compound	symmetry	case	theory	remark	result
orthorhombic TaWO4	Cmmm, No. 65	-	revPBE	-	E_f -2.07 eV per atom
Zr2Ni2GeSi	Pmn21	-	DFT (PBE)	doubtful: it includes the strain energy of another functional's geometry	E_f -0.83 eV per atom
cubic K4SnS4	P-43m, No. 215	(001) in-plane biaxial strain of -1.5%	RPBE	doubtful	hole effective mass (harmonic mean over directions) 6.004 m_e
monoclinic Ta2AlCN2	Pm, No. 6	-	DFT (r2SCAN)	-	density 10.61 g/cm³; ⟨d_NN⟩ 2.072 angstrom; cell length a 5.013 angstrom; lattice constant b 2.875 angstrom; lattice parameter c 5.206 angstrom; β (conventional cell) 116.6 °